Calculated properties

formula & symmetry & functional & cell length a [Å] & lattice constant c [Å] & theoretical density [g cm⁻³] & avg. NN distance r$_{NN}$ [Å] \\
\hline
CdHgS$_{2}$ & R3m & hybrid DFT (HSE06) & 4.177 & 40.87 & 6.085 & 2.555 \\